Computed values

Task: estimate the PBEsol on r²SCAN geometries result for one impact of a neutral 35 eV Ar atom on Si(100)-(2×1) with Br-saturated dimers (1 Br on each dimer Si) (incident along the normal, aimed at a point 0.1 Å from the middle of the widest gap between the top atoms, on a line that passes 1.90 Å from Si 1.2 Å below the top and 0.15 Å from Si 2.5 Å below the top, slab at 0 K, at the moment of the greatest force on the projectile) (remark: not checked against measurements; one trajectory, not a mean).
Answer: P.E. w.r.t. the resting slab and a non-interacting projectile 17.13 eV

Task: estimate the r²SCAN + defect scattering theory result for Cu on Ni's site in Ni2Si [Pnma] (the 4c Ni site whose nearest neighbor is Si at 2.32 Å) (remark: not checked against measurements).
Answer: isotropic average of the dilute-limit defect resistivity per at.% 3.17 μΩ cm per at.%, dilute-limit defect resistivity per at.% for current along a 3.16 μΩ cm per at.%, b-axis residual resistivity per atomic percent in the dilute limit 3.08 μΩ cm per at.% and residual resistivity increase per at.% of defects along [001], dilute limit 3.27 μΩ cm per at.%

Q: What does harmonic transition-state theory on rev-vdW-DF2 give for Mo(OH)* dissociation to Mo* + OH* over Si-terminated Mo3Si(110) (remark: this method missed its lab check on barriers)?
A: The log10 of the forward rate constant in s⁻¹ at 200 °C is 4.2, the log10 of the forward rate constant in s⁻¹ at 300 °C is 5.5, the log10 of the forward rate constant in s⁻¹ at 400 °C is 6.4 and the log10 of the backward rate constant in site⁻¹ s⁻¹ at 300 °C and unit coverages is 10.8.

Task: estimate the r²SCAN+rVV10//rev-vdW-DF2 result for the surface dissociation step Ti(NH2)Cl2* + * → Ti(NH)Cl2* + H* on N/Ti-terminated TiN(100) (remark: this method puts whole depositions too far uphill).
Answer: reaction energy for separately adsorbed reactants and products 0.25 eV

Q: What does r²SCAN+rVV10 give for methoxo(methyl)bis(methylcyclopentadienyl)hafnium adsorbed on a full inhibitor layer of butylphosphonic acid (bound by BuPO3H2 → PC4H10O3* + ½ H2; 5.4 per nm²), less one molecule per cell, on bare Cu(111) (1.48 nm² cell) (remark: not checked against measurements; the reference layer relaxed to a lower form)?
A: The molecular adsorption energy, E(surface + molecule) − E(surface) − E(molecule) is -0.61 eV.

Q: What does GGA-PBEsol give for wurtzite AlN alloyed with In at 33.3% of the cation sites ((0001) film, biaxial strain ε = +2%, one quasi-random cation arrangement in an Al32In16N48 cell) (remark: the same calculation in HSE06 missed its lab check)?
A: The calculated energy gap (counting any defect levels) is 1.80 eV.

Task: estimate the r²SCAN + SOC + Boltzmann transport with a constant mean free path result for strontium subnitride [R-3m] (relaxed using the r2SCAN functional) (remark: not checked against measurements; without dispersion, so weakly bound layers or chains may lie too far apart).
Answer: three-axis average of the transverse orbital MR at a field-mean free path product of 100 T nm 0.20 %, three-axis average of the transverse orbital MR at a field-mean free path product of 1000 T nm 15 %, longitudinal orbital magnetoresistance Δρ/ρ at Bℓ = 100 T nm, averaged over three axes 0.16 % and longitudinal orbital magnetoresistance Δρ/ρ at Bℓ = 1000 T nm, averaged over three axes 14 %

Task: estimate the BEEF-vdW on rev-vdW-DF2 geometries result for an ordered monolayer of the alcohol C12H26O (R-OH → RO* + H*, R = dodecyl, H* on a surface anion) on bare monoclinic HfO2(-111) (remark: this kind of calculation missed its lab check; at one density or more, protons moved, so the layer isn't quite the equation's product).
Answer: coverage Γ with the lowest energy per adsorbed molecule (2.29 or 4.58) 2.29 molecules/nm²

Task: estimate the r²SCAN-D4//ωB97X-D3(BJ) result for the gas-phase dissociation ZrMeF3 → ZrF3 + CH3 (remark: not checked against measurements).
Answer: dissociation energy at 0 K 2.97 eV

Task: estimate the B2GP-PLYP-D3(BJ)//ωB97X-D3(BJ) result for the gas-phase ion-pair formation e⁻ + Hf(NH2)3 → Hf(NH2)2⁺ + NH2⁻ + e⁻ (remark: not checked against measurements).
Answer: thermochemical reaction threshold ΔE(0 K) 9.92 eV

Task: estimate the r²SCAN+rVV10//rev-vdW-DF2 result for solid Ru(C6H5O)(C5H5) (C6H5O has SMILES [O-]C=C1C=CC=C1) (molecular crystal, space group P212121, 4 formula units per primitive cell, hypothetical packing copied from the Fe analogue) (remark: the same calculation in rev-vdW-DF2 missed its lab check on differences between like compounds).
Answer: static sublimation energy without vibrational contributions 110.2 kJ mol⁻¹ and molar sublimation enthalpy Δ_subH_m(298 K) 103.7 kJ mol⁻¹

Task: estimate the r²SCAN on HSE06 geometries result for a complex of a Si vacancy defect and H at an interstitial site in zincblende SiGe (an ordered alloy, charge -2, spin 1/2, about Cs symmetry, nucleus: Ge with 3 Si at 2.41 to 2.47 Å and 1 H at 2.69 Å, with the most spin, mean of 2 alike).
Answer: atomic spin population (Voronoi partitioning) 0.188 electrons

Q: What does rev-vdW-DF2 give for Ni(111) with adsorbed CHNHCHC (remark: this method missed its lab check)?
A: The formation energy relative to CH4(g), NH3(g) and H2(g) is 3.85 eV.

Task: estimate the r²SCAN result for the fcc Ir(111)/Ir(111) interface with 12.1 × 10¹⁴ S atoms/cm² between the two sides (bottom-to-top order, close-packed directions parallel, both leads aligned) (remark: an idealized interface).
Answer: Bader charge per area on the S (positive = electron loss) -3.1 e/nm²

Q: What does RPBE + transition-state theory with a kT/h prefactor give for a regular Hf-O bond near the interface of amorphous HfO2 on amorphous InGaZn4O7 (1.7 Å into the amorphous HfO2 from interface 2, total charge 0, reaction: Hf-O + H2 → Hf-H + H-O) (remark: one path at one site in one model; not checked against measurements)?
A: The log10 k_f (k_f in s⁻¹, ZPE-corrected) at 125 °C is 9.9, the log10 k_f (k_f in s⁻¹, ZPE-corrected) at 400 °C is 11.3, the decadic logarithm of the ZPVE-corrected rate constant of the reverse reaction in s⁻¹ at 125 °C is 7.3 and the decadic logarithm of the ZPVE-corrected rate constant of the reverse reaction in s⁻¹ at 400 °C is 9.8.

Task: estimate the ωB97M-V//ωB97X-D3(BJ) result for gaseous Zn(CH2SiMe3)Cl (name: chloro(trimethylsilylmethyl)zinc).
Answer: Zn 4s AO contribution to the excess-electron MO (optimized anion) 48 %, C 2p AO contribution to the excess-electron MO (optimized anion) 13 %, Cl 3p AO contribution to the excess-electron MO (optimized anion) 7 %, C 2s AO contribution to the excess-electron MO (optimized anion) 4 %, proportion of the added electron's orbital lying outside the occupied shells of the free atoms at the optimized anion geometry 25 % and r_rms of the extra electron's orbital in the relaxed anion 2.3 angstrom

Task: estimate the rev-vdW-DF2//r²SCAN+rVV10 result for the reaction AlMe2(OiPr) → AlMe(OiPr)* + Me* (AlMe2(OiPr) = isopropoxodimethylaluminium) on pristine Mo(110) (surface cell area 1.12 nm²) (remark: not checked against measurements).
Answer: reaction energy from the separated reactants to the adsorbed products, with the surface annealed -3.04 eV

Q: What does DLPNO-CCSD(T)/CBS//B3LYP-D4 plus ωB97M-V/SMD solvation with no outer waters and a literature proton hydration energy give for C2H3N3(aq) ⇌ H⁺(aq) + C2H2N3⁻(aq) (ligand, in any protonation state: 1,2,3-triazole) (remark: the same calculation in ωB97M-V/SMD missed its lab check; the method's mean absolute error on like measurements is 3.2 log units)?
A: The ionisation constant pKa at 25 °C is 12.8.

Task: estimate the PBE0-D3(BJ)/SMD//B3LYP-D4 result for Si–O bond cleavage in SiF3-OSi(OH)F2 (a cluster model of SiO2) by HF in aqueous solution (extra explicit waters: 3, etchant: 1 M, mechanism: associative) (remark: this method missed its lab check; the change with temperature is unreliable).
Answer: base-10 logarithm of the per-bond Eyring rate in s⁻¹ at 80 °C and an etchant concentration of 1 mol L⁻¹ 7.8

Task: estimate the r²SCAN+rVV10 result for a free-standing (101) film of 5 cation layers cut from tetragonal (P42/nmc) ZrO2 (indexed on a 3.6 × 3.6 × 5.2 Å cell, with 3 HCl taken up on each face per 45 Å² cell) (remark: not checked against measurements).
Answer: effective coordination number (ECoN) of cation layer 1, counted from the surface (average of the two surfaces) 5.9, effective coordination number (ECoN) of cation layer 2, counted from the surface (average of the two surfaces) 6.2 and effective coordination number (ECoN) of cation layer 3, counted from the surface (average of the two surfaces) 6.3

Task: estimate the rev-vdW-DF2 with HSE06 band edges result for Ni on the Ti site in anatase titanium dioxide [I41/amd] (chemical potentials referenced to the elemental phases) (remark: not checked against measurements).
Answer: formation energy with the Fermi level at midgap 8.31 eV and q minimizing the formation energy E_f(q) at E_F = E_g/2 above the VBM 0.00 e

Q: What does ωB97M(2)//PBE0-D3(BJ) give for the gas-phase reaction Si(iPr)F3 → SiHF3 + propene (remark: not checked against measurements)?
A: The H_TS − H_reactants at 298 K, single step is 355.6 kJ mol⁻¹.

Task: estimate the HSE06 on r²SCAN+rVV10 geometries result for substitutional C on the N site at the 180° domain wall lying in the (21-30) plane of wurtzite AlN (IDB* with kinks every 2½ cells, wall stepping by motion of these kinks, -2% biaxial strain perpendicular to the polar axis, charge state -1, one defect per 81 Å² of wall area) (remark: not checked against measurements; uncorrected for its images' field, which can attract the wall).
Answer: ΔE‡ of the domain-wall step through the defect, easier direction 1.093 eV, barrier to the wall stepping through the defect in the less favorable direction 1.095 eV, largest overall uphill energy for the domain wall to get past the defect, easier of the two directions 1.366 eV and maximum cumulative energy rise as the domain wall passes the defect, harder direction 1.377 eV

Q: What does r²SCAN give for a Ge dangling bond (backed by two Ge and one O) with added OH near the interface of SiO2 on Ge(001) (distance from interface 1 into the Ge: 0.6 Å) (remark: one site in one model; this method missed its lab check)?
A: The r(O-H) at charge 0 is 0.972 angstrom, the ν̃_harm(O-H), charge state 0 is 3612 cm-1, the anharmonic O–H stretching frequency, charge state 0 is 3404 cm-1, the harmonic vibrational frequency of the O-D stretch, charge 0 is 2630 cm-1 and the anharmonic O-D stretching frequency, charge state 0 is 2519 cm-1.

Q: What does r²SCAN+rVV10 give for zinc blende AlN with Zn on 33.3% of the cation sites and Ta on 16.7% of the cation sites (stress-free, one quasi-random Al24Zn16Ta8N48 cell)?
A: The ECN(N) is 3.8 and the average length of bonds to N is 1.935 angstrom.

Task: estimate the ωB97X-D3(BJ) result for the gas-phase ligand-exchange reaction Ni(CH2CHCH2)2 + Zn(C2H5)2 → Ni(CH2CHCH2)(C2H5) + Zn(CH2CHCH2)(C2H5).
Answer: Δ‡S at 298 K and 1 bar (singlet PES, referenced to separated reactants) -192.0 J/(mol K) and ZPE correction to the singlet barrier height measured from the isolated reactants 2.9 kJ mol⁻¹

Task: estimate the transition-state theory on HSE06-D3(BJ)//r²SCAN+rVV10 result for the reaction O-H* + MoO2Cl2 → O-MoO2Cl* + HCl (first ligand exchange) on GaN(0001), with OH on three in four of the top Ga atoms and H2O on the rest (1.05 nm² supercell) (remark: r2SCAN+rVV10 missed its lab check on barriers; a higher saddle may lie on the way; a lower path may exist; other bonds change too; the polar slab has an unscreened field).
Answer: log10 of the reaction rate per free site in s⁻¹ from the gas at 1 Torr and 300 °C -3.1, log10 of the reaction rate per free site in s⁻¹ from the gas at 1 Torr and 400 °C -2.7, log10(k/s⁻¹) from the adsorbed state at 100 °C -8.5, log10(k/s⁻¹) from the adsorbed state at 200 °C -3.9, log10(k/s⁻¹) from the adsorbed state at 300 °C -0.9 and log10(k/s⁻¹) from the adsorbed state at 400 °C 1.2

Task: estimate the LAK on r²SCAN geometries result for an In atom (bonded to 6 O at 2.10 to 2.50 Å) in amorphous InGaZnO4 of low density (5.24 g/cm³) (defect-free, quenched sample 2) (remark: such values missed their lab check, which had only other elements; a learned potential made the glass).
Answer: ¹¹⁵In C_Q -243 MHz

Q: What does PBE0-D3(BJ)//ωB97X-D3(BJ) give for the Ir(CO)⁻ + PF3 channel of dissociative attachment to Ir(CO)(PF3) in the gas phase (remark: not checked against measurements; includes a large, rough spin-orbit shift)?
A: The thermochemical reaction threshold ΔE(0 K) is 0.73 eV.

Task: estimate the r²SCAN result for a Zn atom (with a share of the trapped electrons; neighbours O at 1.98 and 2.07 Å; nearest metal Zn at 2.41 Å; 2.55 Å from the defect) at an O vacancy holding one H (charge -1; as H on metal; the missing O was bonded to 2 In and 2 Zn; nearest metals In at 2.2 Å, In at 2.2 Å, Zn at 2.5 Å, Zn at 2.9 Å and Zn at 3.0 Å) in a-In–Ga–Zn–O with cation ratio In:Ga:Zn = 2:1:2 (remark: a learned potential made the glass; it may ionize in a larger cell; metals trap two of the electrons, and in HSE06 such forms are almost never as stable as charge +1; includes a lasting rearrangement of the glass).
Answer: change in atomic-sphere s occupancy Δn_s (same atom, with the defect minus without) 0.17

Task: estimate the B3LYP-D4/C-PCM with no outer waters result for [Zr(C2H3O2)2(OH)2(H2O)](aq) (distorted pentagonal bipyramidal, singlet, ligand bound by 4 carboxyl O; ligand, in any protonation state: acetate).
Answer: O–H bond length for the most positively charged H 0.971 angstrom, zero point energy E_ZP 392.1 kJ mol⁻¹ and co-ordination number of the zirconium centre 7

Q: What does LAK + Boltzmann transport give for CsCl-type RuAl(110) with 15.9 O atoms per nm², deposited at random and annealed (mean of 2 samples, 101 Å² surface cell) (remark: the same calculation in r2SCAN missed its lab check on pure metals)?
A: The non-specularity 1 − p of electron scattering (0 if specular) is 0.676, the direction-averaged (ρ − ρ_bulk)·d per surface of a thick film is 7.40 μΩ cm nm, the surface-scattering contribution to the resistivity–thickness product per surface, thick-film limit, current along [001] is 3.48 μΩ cm nm and the surface-scattering contribution to the resistivity–thickness product per surface, thick-film limit, current along [1-10] is 11.33 μΩ cm nm.